compound	symmetry	system	functional	result
K2BaTa3O9	P-3m1	neutral K vacancy, 30-atom cell	rVV10	N(E) within ~0.4 eV of EF 0.124 states/eV per atom
ZrNbCu2Si4	P4mm	neutral Cu vacancy, 32-atom cell	r2SCAN meta-GGA	N(E) within ~0.4 eV of EF 0.240 states/eV per atom
AlHf5	#189	-	r2SCAN meta-GGA	N(E) within ~0.4 eV of EF 0.695 states/eV per atom
Au4Ag2Cd3	C2/m	-	r2SCAN+SOC	N(E) within ~0.4 eV of EF 0.306 states/eV per atom
PdPtZr6	#200	neutral Zr_Pd, supercell of 32 atoms	r2SCAN+rVV10	N(E) within ~0.4 eV of EF 1.101 states/eV per atom
Al4Co2Mn	#166	neutral Al_i, supercell of 42 atoms	DFT (PBEsol)	N(E) within ~0.4 eV of EF 0.525 states/eV per atom; net μ_spin per cell 0.000 μB; largest on-site spin moment 2.561 μB
TiSi3TaC5	#156	W_Ta, on 1 of 4 sublattice sites	DFT (PBEsol)	N(E) within ~0.4 eV of EF 0.190 states/eV per atom
filled β-Mn-type Ni2Mo3N	-	neutral H_i, supercell of 24 atoms	r2SCAN meta-GGA	N(E) within ~0.4 eV of EF 0.541 states/eV per atom
VTi2Zr2N5	#160	S_N (next to 3 V and 3 Zr), on 1 of 20 sublattice sites	r2SCAN meta-GGA	N(E) within ~0.4 eV of EF 0.379 states/eV per atom
Rh3FeSc4	#139	neutral V_Sc, supercell of 32 atoms	TM	N(E) within ~0.4 eV of EF 0.621 states/eV per atom; spin polarization ratio near the Fermi energy -14.15 %; net μ_spin per cell 2.515 μB; largest on-site spin moment 1.832 μB
Ga5NiSc6	#65	-	DFT (PBEsol)	N(E) within ~0.4 eV of EF 0.665 states/eV per atom; G_Hill 37.57 GPa; Young's modulus (Voigt–Reuss–Hill average) 99.03 GPa; Hill-averaged Poisson ratio 0.318; vL (polycrystal) 5.155 km s⁻¹; vt (polycrystal) 2.664 km s⁻¹
TaS2	-	atomically thin sheet	r2SCAN+SOC	N(E) within ~0.4 eV of EF 0.474 states/eV per atom
SrMg2PtGe	I4mm	-	optPBE-vdW	N(E) within ~0.4 eV of EF 0.450 states/eV per atom
Pd5Ag2Au	Cmmm	-	OFR2	N(E) within ~0.4 eV of EF 0.907 states/eV per atom
AlTi3B4	#47	-	DFT-LDA	N(E) within ~0.4 eV of EF 0.448 states/eV per atom
Al2Ag2La	#129	neutral V_Al (5-fold site), supercell of 40 atoms	r2SCAN-L	N(E) within ~0.4 eV of EF 0.610 states/eV per atom